First-principles data

CaV<sub>3</sub>O<sub>7</sub> [Pnma] was studied in r2SCAN+DMFT at 600 K with no U on the anions, where its photon energy at which an insulator's absorption reaches 5 per μm by DMFT equals 2.3 eV, its solar absorptance of an insulator's 200 nm film by DMFT equals 37 %, its absorption coefficient at 633 nm by DMFT equals 4.7 per μm, its reflectance at 633 nm by DMFT equals 14 % and its gap of the paramagnet in DMFT's optics equals 1.4 eV. Within PBEsol+DMFT at 600 K with no U on the anions, wolframite-type manganese molybdate is found to have a photon energy at which an insulator's absorption reaches 5 per μm by DMFT of 2.1 eV, an absorption coefficient at 633 nm by DMFT of 2.4 per μm, a reflectance at 633 nm by DMFT of 26 %, a gap of the paramagnet in DMFT's optics of 1.8 eV and a solar absorptance of an insulator's 200 nm film by DMFT of 35 %. SrNi<sub>2</sub>(AsO<sub>4</sub>)<sub>2</sub> [R-3] was studied in r2SCAN+DMFT at 600 K with no U on the anions, where its photon energy at which an insulator's absorption reaches 5 per μm by DMFT equals 4.5 eV, its solar absorptance of an insulator's 200 nm film by DMFT equals 0.00 %, its absorption coefficient at 633 nm by DMFT equals 0.0 per μm, its reflectance at 633 nm by DMFT equals 10 % and its gap of the paramagnet in DMFT's optics equals 3.2 eV. Fe<sub>2</sub>P<sub>2</sub>O<sub>7</sub> (iron(II) pyrophosphate) [P-1] was studied in PBEsol+DMFT at 600 K with no U on the anions, where its photon energy at which an insulator's absorption reaches 5 per μm by DMFT equals 5.8 eV, its absorption coefficient at 633 nm by DMFT equals 0.0 per μm, its reflectance at 633 nm by DMFT equals 8 %, its gap of the paramagnet in DMFT's optics equals 3.1 eV and its solar absorptance of an insulator's 200 nm film by DMFT equals 0.00 %.